Calculated properties

With HSE06, we obtain for CaO (F4̄3m) a total magnetic moment per atom of 0.00 μ_B/atom.

With r2SCAN, we obtain for LiHfAu4 (C2/m) a total magnetic moment per atom of 0.00 μ_B/atom.

Calculations on Cu₂In₂SeS₃ (C2) with HSE06 yield a total magnetic moment per atom of 0.00 μ_B/atom.

With r2SCAN+rVV10, we obtain for SrLa₂Se₄ (I4̄2d) a total magnetic moment per atom of 0.00 μ_B/atom.